First-principles data

We ran r2SCAN+U+rVV10 on MnGa2Cl8 (Pc) and found that its Curie Weiss temperature is -0.94 K.
We ran r2SCAN+U+rVV10 on monoclinic C6H12CaMnO12 (C2/c, #15) and found that its Curie Weiss temperature is -0.38 K.
When BaYNiO4 (I4mm) is calculated with r2SCAN, the Curie Weiss temperature is 694 K.
When monoclinic Li4FeGeO6 (C2, #5) is calculated with r2SCAN+U, the Curie Weiss temperature is 1.8 K.